AbC AcB-stacked antiparallel bilayer CdI2, stacking written from the bottom layer up, anion sites capitalized
functional: rev-vdW-DF2
remark: not checked against measurements; sensitive to the choice of valence shells
van der Waals gap (distance between facing atomic planes): 3.412 angstrom

a bilayer of ZrSSe (S-Zr-Se from the bottom) on SnS2 in AbC AcB stacking, sites lettered from the bottom, anions in capitals, strained to a common lattice
functional: r²SCAN+rVV10
remark: not checked against measurements
van der Waals gap (distance between facing atomic planes): 3.105 angstrom
electrostatic potential difference (vacuum above minus vacuum below): -17.9 mV
interlayer shear mode (SM) frequency for rigid layers: 14.3 cm-1
wavenumber of the rigid-layer breathing mode: 32.2 cm-1
interlayer electron transfer (bottom to top): -1.16 ×10¹² cm⁻²

a bilayer of GaSe-type GaInS2 (S-In-Ga-S from the bottom) on SnSe2 in AbC AbbA stacking, sites lettered from the bottom, anions in capitals, strained to a common lattice
functional: optB86b-vdW
remark: not checked against measurements; sensitive to the choice of valence shells
van der Waals gap (distance between facing atomic planes): 2.996 angstrom

a bilayer of WSiGeN4 (N-Si-N-W-N-Ge-N from the bottom) on WSi2N4 in AbBcBbA BcCaCcB stacking, sites lettered from the bottom, anions in capitals, strained to a common lattice
functional: rev-vdW-DF2
remark: not checked against measurements
van der Waals gap (distance between facing atomic planes): 2.998 angstrom
electrostatic potential difference (vacuum above minus vacuum below): -392.9 mV
interlayer shear mode (SM) frequency for rigid layers: 14.7 cm-1
wavenumber of the rigid-layer breathing mode: 26.3 cm-1

bilayer of GaSe-type In2SSe (S-In-In-Se from the bottom) on InSe in AbbA BaaB stacking, stacking sequence read from the bottom up, capital letters denote anions, lattice-matched by strain
functional: optB86b-vdW
remark: not checked against measurements; sensitive to the choice of valence shells
van der Waals gap (distance between facing atomic planes): 3.022 angstrom

bilayer of SnSSe (S-Sn-Se from the bottom) on SnSSe (Se-Sn-S from the bottom) in AcB CaB stacking, stacking written from the bottom layer up, anion sites capitalized
functional: rev-vdW-DF2
remark: not checked against measurements; sensitive to the choice of valence shells
van der Waals gap (distance between facing atomic planes): 2.852 angstrom

bilayer van der Waals heterostructure of MgBr2 on ZrSe2 in the antiparallel AbC AcB configuration, stacking sequence read from the bottom up, capital letters denote anions, lattice-matched by strain
functional: optB86b-vdW
remark: not checked against measurements; sensitive to the choice of valence shells
van der Waals gap (distance between facing atomic planes): 3.175 angstrom